First-principles data

formula & symmetry & case & theory & remark & result \\
\hline
GaF3(01-12) with one added GaF3 unit & - & reaction GaCl3* → GaCl3(g) at the added Ga atom (originally bonded to 6 F), 2.01 nm² cell & ωB97M-V//r²SCAN+rVV10 & not checked against measurements & ΔE_des of the etch product 2.18 eV \\
reduced-density amorphous InGaZnO4 (ρ = 5.53 g cm⁻³) & - & In atom (neighbours O at 2.08, 2.13, 2.14, 2.41 and 2.58 Å; nearest metal Ga at 3.10 Å; 1.93 Å from the defect) with the most spin in its sphere at an O vacancy holding one H (charge 0; as H on metal; the missing O was bonded to 3 In and 1 Ga; nearest metals In at 1.9 Å, Zn at 2.1 Å, In at 2.3 Å, Ga at 3.0 Å and Ga at 3.5 Å) & r2SCAN & a learned potential made the glass; this form is never the stable one in HSE06 & s-projected atomic spin population (PAW sphere) 0.122 electrons; spin-up minus spin-down p occupancy of the atom's PAW sphere 0.063 electrons; d spin density integrated over the atom's PAW sphere 0.003 electrons \\
CHCHC* → C2H2* + C* on Si-terminated TiSi2(111) in the C54 structure & - & - & r²SCAN+rVV10//rev-vdW-DF2 & the same calculation in rev-vdW-DF2 missed its lab check; the saddle has no imaginary mode on a rigid slab & activation energy from the adsorbed reactant 1.25 eV \\
gaseous AlH2(NH3)⁺ & - & cation of: amminedihydridoaluminium & ωB97M-V//ωB97X-D3(BJ) & - & ground-state multiplicity 1 \\
cubic Nb & Im-3m, No. 229 & coherent (112) twin boundary, after sliding sideways from the ideal structure, under 3% tensile strain along the plane's normal, counting the work against that constant stress & PBEsol on r²SCAN geometries & not checked against measurements & planar fault energy 249 mJ/m² \\
wurtzite AlN & P63mc, No. 186 & Si atom occupying a N lattice site, charge +2, spin 3/2, about C3v symmetry, nucleus: Al with 3 N at 1.84 Å and 1 Si at 2.39 Å, 2.39 Å from the atom with the most spin, mean of 3 alike & r²SCAN on HSE06 geometries & - & quadrupole coupling constant CQ(²⁷Al) 15.1 MHz; local spin population from Voronoi analysis 0.155 electrons \\
adsorbate-free Ru(0001) & - & N atom (in C8H24N4Ta; bonded to 2 C and Ta, and to Ru of the surface; N-C 1.46 to 1.47 Å, N-Ta 2.08 Å, N-surface Ru 2.25 Å) of reacted Ta(NMe2)5 (split into C8H24N4Ta (on Ru) and C2H6N (on Ru)), coverage 0.99 per nm² & PBEsol ΔSCF on r²SCAN+rVV10 geometries & not checked against measurements; other products may be lower & N 1s photoemission binding-energy shift ΔEb from N bonded to 2 C and Ta in gas-phase PDMAT (averaged over the molecule's inequivalent atoms of this type), corrected by adding the surface's pre-adsorption work function 1.24 eV \\
a-SiO2 surface with OH coverage of 4.1 nm⁻² & - & etch step (*O)2SiF2 + NH3(g) → (*O)SiF2(NH2) + *OH (NH3 breaking the Si-O back bond; once the site has reacted with 1 HF), at the Si that starts bonded to F at 1.57, F at 1.58, O at 1.59 and O at 1.61 Å, whose 1.59 Å bond breaks, 1.45 nm² cell & HSE06-D3(BJ)//r²SCAN+rVV10 & one patch of a glass that a learned potential made; one site of one small amorphous model; other bonds change too; the surface is metastable, as it has a lower form & theoretical Eg of the thin slab with adsorbed products, surface states included 7.36 eV \\